At the r2SCAN+rVV10 level, AlSbSiB3N3Te (space group P3, trigonal) shows a rigidity modulus of 33 GPa and a Young's modulus of 83 GPa.
At the DFT (r2SCAN) level, UTaC2 (space group R-3m, rhombohedral) shows a rigidity modulus of 153 GPa and a Young's modulus of 375 GPa.